{"formula": "rhombohedral TaTiCN", "sg": "R3m, no. 160", "xc": "DFT (LDA)", "electronic density of states near the Fermi level (within about 0.2 eV) [states/eV per atom]": 0.329, "average electron speed at the Fermi level [10⁵ m/s]": 6.756}
{"formula": "orthorhombic WVN2", "sg": "Imm2, no. 44", "case": "(100) slab, t_film = 8.4 Å", "xc": "DFT-PBEsol", "surface formation energy [J/m²]": 2.9}
{"formula": "berndtite (tin disulfide)", "sg": "P-3m1, no. 164", "case": "two-dimensional (2D) nanosheet, 1-layer-thick film", "xc": "DFT (LDA)", "IP [eV]": 6.9, "lab value": "SnS2 (P-3m1): ionisation energy = 6.54 eV"}
{"formula": "rhombohedral V2CO", "sg": "R-3m, no. 166", "case": "(11-20) slab, t_film = 7.3 Å", "xc": "SevenNet-l3i5 (machine-learned potential)", "surface formation energy [J/m²]": 2.1}
{"formula": "orthorhombic ordered Si0.5Ge0.5", "sg": "Imm2, no. 44", "case": "H_i^× center, supercell size: 32 atoms, chemical potential limit: Ge-rich", "xc": "RPBE", "remark": "doubtful: it includes the strain energy of another functional's geometry", "defect formation energy [eV]": 1.2}
{"formula": "tetragonal Mg2CaLi", "sg": "P4/mmm, no. 123", "case": "Li_Mg^× center, supercell size: 32 atoms, reference: pure elements", "xc": "PET-MAD-S 1.6 (machine-learned potential)", "defect formation energy [eV]": 0.1}
{"formula": "TiGeSi", "sg": "F222", "case": "(110) surface, 8.4 Å film", "xc": "rSCAN", "WF [eV]": 4.1}
{"formula": "ordered Ga0.5Al0.5As", "case": "(11-20) surface slab, approximately 10 Å thick, {110} in cubic notation", "xc": "PBE0@PBE", "calculated E_g [eV]": 2.1}